Simulation summary

interstitial-type O defect near the interface of a monoclinic HfO2(001) layer on non-crystalline SiO2, 2.1 Å into the monoclinic HfO2 from interface 1, bonded to 1 O at charge +2, bonded to 1 Hf + 2 Si at charge -2
functional: hybrid DFT (HSE06)
remark: one site in one model; a metastable level; includes a wider rearrangement of the stack; the defect moves or rebonds away from this site; not converged with the cell's size; this method missed its lab check
Et − EV (0/-1, m-HfO2): 2.74 eV
(0/-1) charge-state transition energy measured downward from the bottom of the monoclinic HfO2 conduction band: 2.94 eV
0/-1 CTL referenced to the VBM of amorphous SiO2: 3.28 eV
depth of the (0/-1) defect level below the conduction band edge of amorphous SiO2: 4.19 eV
Et − EV (-1/-2, m-HfO2): 1.96 eV
(-1/-2) charge-state transition energy measured downward from the bottom of the monoclinic HfO2 conduction band: 3.72 eV